When tetragonal RbLiCuBr4 (I-4m2) is calculated with r²SCAN (remark: doubtful: it includes the strain energy of another functional's geometry), the energy of formation is -1.17 eV per atom.
We ran PBEsol+D3(BJ) on cubic cesium lead trifluoride and found that its energy of formation is -2.66 eV per atom.
We ran r²SCAN on orthorhombic TeSeO6 (Pmma) (remark: doubtful: it includes the strain energy of another functional's geometry) and found that its energy of formation is -0.32 eV per atom.
We ran PET-MAD-S 1.6 (machine-learned potential) on Hf2Zr3Ti3Si8 (Pmm2) and found that its energy of formation is -0.52 eV per atom.
We ran LAK on rhombohedral Y3GaN4 (R-3m) (remark: doubtful: it includes the strain energy of another functional's geometry) and found that its energy of formation is -1.35 eV per atom.
When trigonal LuYO3 (P3m1) is calculated with PBE, the energy of formation is -3.47 eV per atom.
We ran SevenNet-l3i5 (machine-learned potential) on NiAs-type molybdenum mononitride (P6_3/mmc) and found that its energy of formation is -0.43 eV per atom. Experiment gives MoN (phase not stated) a formation enthalpy of -17 kcal/mol, or -0.369 eV/atom.
We ran r²SCAN on NaBrF (I4/mmm) (remark: doubtful: it includes the strain energy of another functional's geometry) and found that its energy of formation is -1.90 eV per atom.
When tetragonal NaScN2I2 (P4/mbm) is calculated with PBEsol, the energy of formation is -0.93 eV per atom.
When trigonal Nb2TiC3 (P-3m1) is calculated with PBE, the energy of formation is -0.74 eV per atom.
When Mg2HfZrO6 (Fm-3m) is calculated with PBEsol, the energy of formation is -2.59 eV per atom.
We ran LDA on hexagonal Ge5Si (P-62m) and found that its energy of formation is 0.02 eV per atom.